- atomic Br adsorbed on Hf/N-terminated HfN(100): rev-vdW-DF2 (remark: the program warned about an electronic state) minimum adsorbate–surface Br–Hf distance 2.63 angstrom
- cyclic C(CHCH3)CCHCHCH adsorbed on the Ru(10-15) surface: rev-vdW-DF2 (remark: this method missed its lab check) formation energy ΔE_f with respect to gaseous CH4 and H2 5.03 eV